| formula | symmetry | method | result |
|---|---|---|---|
| VNiIrGa | I-4m2 | r2SCAN meta-GGA | Ni quadrupolar coupling constant C<sub>Q</sub> (absolute value) 7.23 MHz; maximum nickel nuclear quadrupole resonance (NQR) frequency 3.61 MHz; EFG tensor eigenvalue V<sub>zz</sub> for Ga 2.78 ×10²¹ V/m²; quadrupole asymmetry parameter for gallium 0.00; Ga quadrupolar coupling constant C<sub>Q</sub> (absolute value) 11.5 MHz; maximum gallium nuclear quadrupole resonance (NQR) frequency 5.74 MHz |
| barium cuprate | Cmcm | r2SCAN meta-GGA | Cu quadrupolar coupling constant C<sub>Q</sub> (absolute value) 19.5 MHz; maximum copper nuclear quadrupole resonance (NQR) frequency 11.2 MHz |
| Cs<sub>2</sub>Ni<sub>3</sub>S<sub>4</sub> | Fmmm | r2SCAN meta-GGA | S quadrupolar coupling constant C<sub>Q</sub> (absolute value) 3.30 MHz; maximum sulfur nuclear quadrupole resonance (NQR) frequency 1.66 MHz |
| GdThB8 | Cmmm | r2SCAN meta-GGA | Th quadrupolar coupling constant C<sub>Q</sub> (absolute value) 1398 MHz; maximum thorium nuclear quadrupole resonance (NQR) frequency 402 MHz |
| Cs3Sm3ZrS8 | R-3m | r²SCAN+rVV10 | Zr quadrupolar coupling constant C<sub>Q</sub> (absolute value) 4.74 MHz; maximum zirconium nuclear quadrupole resonance (NQR) frequency 1.42 MHz |
| C<sub>14</sub>H<sub>9</sub>BrN<sub>4</sub>O | C2/m | r²SCAN+rVV10 | Br quadrupolar coupling constant C<sub>Q</sub> (absolute value) 577 MHz; maximum bromine nuclear quadrupole resonance (NQR) frequency 289 MHz |
| CaPt<sub>4</sub>Ga<sub>2</sub>Al | R-3m | r2SCAN meta-GGA | Ga quadrupolar coupling constant C<sub>Q</sub> (absolute value) 45.9 MHz; maximum gallium nuclear quadrupole resonance (NQR) frequency 22.9 MHz; EFG tensor eigenvalue V<sub>zz</sub> for Al -0.89 ×10²¹ V/m²; quadrupole asymmetry parameter for aluminum 0.00; Al quadrupolar coupling constant C<sub>Q</sub> (absolute value) 3.17 MHz; maximum aluminum nuclear quadrupole resonance (NQR) frequency 0.951 MHz |
| LiNiAcF<sub>6</sub> | P312 | r²SCAN+U | Ni quadrupolar coupling constant C<sub>Q</sub> (absolute value) 0.873 MHz; maximum nickel nuclear quadrupole resonance (NQR) frequency 0.436 MHz; EFG tensor eigenvalue V<sub>zz</sub> for Ac -16.6 ×10²¹ V/m²; quadrupole asymmetry parameter for actinium 0.00; EFG tensor eigenvalue V<sub>zz</sub> for F 4.78 ×10²¹ V/m²; quadrupole asymmetry parameter for fluorine 0.28 |
| BaCaAl<sub>2</sub> | Cmcm | r2SCAN meta-GGA | Ca quadrupolar coupling constant C<sub>Q</sub> (absolute value) 0.838 MHz; maximum calcium nuclear quadrupole resonance (NQR) frequency 0.178 MHz; EFG tensor eigenvalue V<sub>zz</sub> for Al 1.55 ×10²¹ V/m²; quadrupole asymmetry parameter for aluminum 0.07; Al quadrupolar coupling constant C<sub>Q</sub> (absolute value) 5.48 MHz; maximum aluminum nuclear quadrupole resonance (NQR) frequency 1.64 MHz |
| BaCrPdAs<sub>2</sub> | I-4m2 | r2SCAN meta-GGA | Cr quadrupolar coupling constant C<sub>Q</sub> (absolute value) 2.93 MHz; maximum chromium nuclear quadrupole resonance (NQR) frequency 1.46 MHz; EFG tensor eigenvalue V<sub>zz</sub> for As -6.44 ×10²¹ V/m²; quadrupole asymmetry parameter for arsenic 0.68; As quadrupolar coupling constant C<sub>Q</sub> (absolute value) 48.4 MHz; maximum arsenic nuclear quadrupole resonance (NQR) frequency 26.0 MHz |
| BaGaF5 | C2/c | r2SCAN meta-GGA | Ga quadrupolar coupling constant C<sub>Q</sub> (absolute value) 40.8 MHz; maximum gallium nuclear quadrupole resonance (NQR) frequency 22.2 MHz |
| BaSc(BO<sub>3</sub>)<sub>2</sub> | C2/c | r2SCAN meta-GGA | Sc quadrupolar coupling constant C<sub>Q</sub> (absolute value) 12.6 MHz; maximum scandium nuclear quadrupole resonance (NQR) frequency 2.64 MHz; EFG tensor eigenvalue V<sub>zz</sub> for B 2.66 ×10²¹ V/m²; quadrupole asymmetry parameter for boron 0.04; B quadrupolar coupling constant C<sub>Q</sub> (absolute value) 2.61 MHz; maximum boron nuclear quadrupole resonance (NQR) frequency 1.30 MHz |
| KHgICl2 | P21/m | r²SCAN+rVV10 | I quadrupolar coupling constant C<sub>Q</sub> (absolute value) 1155 MHz; maximum iodine nuclear quadrupole resonance (NQR) frequency 347 MHz |
| NiCoTe4 | P2/m | r²SCAN+rVV10 | Co quadrupolar coupling constant C<sub>Q</sub> (absolute value) 22.7 MHz; maximum cobalt nuclear quadrupole resonance (NQR) frequency 4.86 MHz |
| CaY3Zn4 | P4/mmm | r2SCAN meta-GGA | Zn quadrupolar coupling constant C<sub>Q</sub> (absolute value) 2.41 MHz; maximum zinc nuclear quadrupole resonance (NQR) frequency 0.639 MHz |
| LaGaTiO<sub>5</sub> | C2/c | r2SCAN meta-GGA | Ga quadrupolar coupling constant C<sub>Q</sub> (absolute value) 12.6 MHz; maximum gallium nuclear quadrupole resonance (NQR) frequency 6.29 MHz; EFG tensor eigenvalue V<sub>zz</sub> for Ti -5.34 ×10²¹ V/m²; quadrupole asymmetry parameter for titanium 0.46; Ti quadrupolar coupling constant C<sub>Q</sub> (absolute value) 31.9 MHz; maximum titanium nuclear quadrupole resonance (NQR) frequency 6.68 MHz |